Calculated properties

- AlNiAgTi (F$\bar{4}$3m): r2SCAN+rVV10 density of states within about 0.2 eV of the Fermi level 0.514 states/eV per atom, mean Fermi velocity 3.414 10⁵ m/s
- Ni$_2$RhTa (I4/mmm): hybrid DFT (HSE06) (remark: doubtful: the average over energy may be far from the value at the Fermi level itself, and can even change the other way) density of states within about 0.2 eV of the Fermi level 0.338 states/eV per atom
- Sc2Te (I4/mmm), -1.5% biaxial strain in the (001) plane: DFT (r2SCAN) density of states within about 0.2 eV of the Fermi level 0.851 states/eV per atom, energy relative to the unstrained cell 4.394 meV/atom, mean in-plane stress, positive in tension -2.193 GPa
- Ti4GaSn (P-6m2), -4.5% biaxial strain in the (11-20) plane: DFT (r2SCAN) density of states within about 0.2 eV of the Fermi level 0.852 states/eV per atom, energy relative to the unstrained cell 59.92 meV/atom, mean in-plane stress, positive in tension -13.84 GPa
- CuPdLa$_2$Ge$_2$ (P$\bar{6}$m2), +2.4% [1$\bar{1}$00] uniaxial strain: r2SCAN+SOC density of states within about 0.2 eV of the Fermi level 0.555 states/eV per atom, energy relative to the unstrained cell 4.461 meV/atom, uniaxial stress, positive in tension 2.538 GPa
- NaCl-type GaTe, uniaxially strained by -3% along [111], zero transverse strain: WC density of states within about 0.2 eV of the Fermi level 0.394 states/eV per atom, mean Fermi velocity 11.52 10⁵ m/s
- Pt$_2$Ti$_2$Ca (I4/mmm): MS-B86bl density of states within about 0.2 eV of the Fermi level 0.580 states/eV per atom
- Sn$_2$AgNi$_2$Pd (Cmmm): PBEsol+SOC density of states within about 0.2 eV of the Fermi level 0.522 states/eV per atom
- AlInLa$_2$ (P4/mmm): r2SCAN+D3(BJ) density of states within about 0.2 eV of the Fermi level 0.422 states/eV per atom, mean Fermi velocity 4.032 10⁵ m/s
- Ru$_2$YP$_2$ (I4/mmm), +1.12% [100]/[001] shear strain: r2SCAN-L density of states within about 0.2 eV of the Fermi level 0.382 states/eV per atom
- MgIr2In (Fm-3m): TM density of states within about 0.2 eV of the Fermi level 0.286 states/eV per atom, mean Fermi velocity 8.987 10⁵ m/s
- CdIrCa$_2$C (P4/mmm): DFT (PBEsol) density of states within about 0.2 eV of the Fermi level 0.439 states/eV per atom, shear modulus (Hill average) 46.83 GPa, Young's modulus (Hill average) 118.0 GPa, elastic constant C11 141.2 GPa, elastic constant C12 9.62 GPa, elastic constant C13 32.56 GPa
- IrRh$_3$ (Pm$\bar{3}$m): DFT (PBEsol) density of states within about 0.2 eV of the Fermi level 1.229 states/eV per atom, mean Fermi velocity 5.208 10⁵ m/s
- Rh$_3$Cu (P4/mmm): DFT (PBEsol) density of states within about 0.2 eV of the Fermi level 1.023 states/eV per atom, mean Fermi velocity 3.849 10⁵ m/s, shear modulus (Hill average) 128.9 GPa, Young's modulus (Hill average) 330.6 GPa, elastic constant C11 451.4 GPa, elastic constant C12 130.4 GPa
- In2N (P63mc), on the lattice of Sc2N: hybrid DFT (HSE06) density of states within about 0.2 eV of the Fermi level 0.198 states/eV per atom
- BiCd$_6$Ba$_2$Sb (Amm2): rMS-RPBEl density of states within about 0.2 eV of the Fermi level 0.224 states/eV per atom
- HfTiSe2Te2 (P2/m), -2% uniaxial strain along [010]: HSE06+D3(BJ) density of states within about 0.2 eV of the Fermi level 0.171 states/eV per atom, energy relative to the unstrained cell 2.763 meV/atom, uniaxial stress, positive in tension -1.102 GPa
- CuZnSb (Cmcm): HISS+SOC (remark: doubtful) density of states within about 0.2 eV of the Fermi level 0.258 states/eV per atom
- Au$_2$YMg$_2$ (I4/mmm): MS0 density of states within about 0.2 eV of the Fermi level 0.494 states/eV per atom
- Pb$_4$SiGe$_3$ (P3m1), -2.25% biaxial strain in (10$\bar{1}$0), no Poisson relaxation: r2SCAN+SOC density of states within about 0.2 eV of the Fermi level 0.136 states/eV per atom
- Cu$_3$Ni$_2$Sr (P6/mmm): DFT (r2SCAN) (remark: doubtful) density of states within about 0.2 eV of the Fermi level 0.500 states/eV per atom
- Nb$_3$TiC$_2$P$_2$ (P3m1): DFT (r2SCAN) density of states within about 0.2 eV of the Fermi level 0.274 states/eV per atom
- GaZnHf$_2$ (Fm$\bar{3}$m): hybrid DFT (HSE06) density of states within about 0.2 eV of the Fermi level 0.604 states/eV per atom, mean Fermi velocity 4.925 10⁵ m/s
- MnCo2Al (Fm-3m), +1.2% biaxial strain in the (111) plane: r2SCAN+rVV10 density of states within about 0.2 eV of the Fermi level 0.600 states/eV per atom, mean Fermi velocity 1.885 10⁵ m/s, spin polarisation near the Fermi level 23.94 %, largest spin moment on one atom 2.935 μB, energy relative to the unstrained cell 4.877 meV/atom, mean in-plane stress, positive in tension 5.466 GPa
- TaMo6 (R-3m), -1% biaxial strain in the (0001) plane: hybrid DFT (HSE06) density of states within about 0.2 eV of the Fermi level 0.348 states/eV per atom, energy relative to the unstrained cell 4.516 meV/atom, mean in-plane stress, positive in tension -4.614 GPa
- SnGaCa$_2$ (Amm2): DFT (PBEsol) density of states within about 0.2 eV of the Fermi level 0.336 states/eV per atom, mean Fermi velocity 4.288 10⁵ m/s, Drude plasma energy (mean over directions) 2.493 eV, resistivity times mean free path, ρλ (mean over directions) 38.86 10⁻¹⁶ Ω m²
- In$_2$Ir$_2$YMg (P$\bar{3}$m1): revTPSS density of states within about 0.2 eV of the Fermi level 0.395 states/eV per atom
- TiInPd$_2$ (P4/mmm): TPSS density of states within about 0.2 eV of the Fermi level 0.606 states/eV per atom, mean Fermi velocity 3.333 10⁵ m/s
- Pd$_2$TaP$_2$ (P$\bar{3}$m1), at the lattice parameters of ZrPd$_2$P$_2$: r2SCAN+rVV10 density of states within about 0.2 eV of the Fermi level 0.509 states/eV per atom
- CuAl (P6/mmm), uniaxially strained by +2.4% along [1$\bar{1}$00], zero transverse strain: WC density of states within about 0.2 eV of the Fermi level 0.312 states/eV per atom
- GaIrGe (F$\bar{4}$3m): hybrid DFT (HSE06) density of states within about 0.2 eV of the Fermi level 0.475 states/eV per atom, mean Fermi velocity 8.580 10⁵ m/s
- Co$_2$Si (Fm$\bar{3}$m): DFT (r2SCAN) density of states within about 0.2 eV of the Fermi level 1.254 states/eV per atom, mean Fermi velocity 3.116 10⁵ m/s, spin polarisation near the Fermi level -57.96 %, largest spin moment on one atom 0.480 μB